Simulation summary

At the HSE level, Ta₂AgCo₃Ni₂ [#65] shows a formation energy of 0.20 eV/atom.
At the MS2 level, AgCd₂AlSe₄ [#1] (P1 ordering, 58% unlike pairs) (remark: doubtful: it includes the strain energy of another functional's geometry) shows a formation energy of -0.56 eV/atom.
According to HSE, BaPdPO₆ [#149] has a formation energy of -1.52 eV/atom.
At the AM05 level, WCo₃ [#223] (ferromagnetic order) (remark: doubtful: it includes the strain energy of another functional's geometry) shows a formation energy of 0.08 eV/atom.